Calculations on GdHO (R-3m, rhombohedral) (on the lattice of AcOH) with RS-DDH yield a magnetization M of 2.3 μB per atom.

Calculations on copper zinc silicon sulfide (Cu2ZnSiS4) (Ama2, orthorhombic) with DFT (r2SCAN) yield a ΔHf of -0.7 eV atom⁻¹.

Calculations on Hf4InPt4Sb2Tl (I-4, tetragonal) with MN12-SX yield a calculated minimum direct band gap of 1.253 eV.

Calculations on wolframite indium niobate (+1% biaxial strain in the (001) plane) with AM05 yield a calculated band gap Eg of 3.1 eV.

With TASK, we obtain for Al2CuPSe2 (I-4m2, tetragonal) a hole effective mass (harmonic mean over directions) of 0.788 m_0.

Calculations on Al2Ca2S5 (P-3m1, trigonal) (on the lattice of Ca2Al2Se5) with r2SCAN+D3(BJ) yield a hole effective mass (harmonic mean over directions) of 0.868 m_0, a single-crystal elastic constant C11 of 68.12 GPa, a single-crystal elastic constant C12 of 17.99 GPa, a single-crystal elastic constant C13 of -4.60 GPa and a single-crystal elastic constant C33 of -10.18 GPa.

With hybrid DFT (HSE06), we obtain for Bi2CaSn2 (R-3m, rhombohedral) (-1% biaxial strain in the (10-10) plane) a calculated band gap Eg of 0.0 eV.

Calculations on N5Sc4Zr (I4/m, tetragonal) with AM05 yield a DOS near EF (about ±0.2 eV) of 0.144 states/eV per atom.

With r2SCAN+D3(BJ), we obtain for Ga3La3Ru2 (C2/m, monoclinic) a volume per atom of 23 Å3/atom.

Calculations on Co3FeSc2 (R-3m, rhombohedral) (+1.6% biaxial strain in the (0001) plane) with WC yield a magnetization M of 0.6 μB per atom.

Calculations on PbGeSeO6 (P312) (-0.75% uniaxial strain along [0001]) with MACE-MPA-0 (machine-learned potential) yield an E(ε) − E(0) of 0.251 meV per atom and a uniaxial stress σ (positive in tension) of -0.802 GPa.

With DFT (r2SCAN), we obtain for CoSiZr (Pnma, orthorhombic) (+1.5% biaxial strain in the (100) plane) a lattice constant a of 6.392 angstrom, a lattice constant b of 3.903 angstrom, a unit-cell edge length c of 7.180 angstrom, a crystallographic density Dx of 6.609 g/cm^3, an average nearest-neighbor distance ⟨dNN⟩ of 2.461 angstrom and a distance from cobalt to the closest atom in its first coordination shell of 2.317 angstrom.